DFT results

Ge5Si4C (R3m), (11-20) surface, 3.8 Å film by DFT-r2SCAN -> E_surf 0.76 J/m^2
InGa2AsSb2 (010) (Imm2), 12.9-Å-thick slab by r²SCAN+D4 -> E_surf 0.62 J/m^2